crystal  symmetry  system  theory  density of states within about 0.4 eV of the Fermi level [states/eV per atom]
ScTaC2  Pmmn  neutral missing scandium atom (VSc), 32-atom supercell  GGA-PBEsol  0.252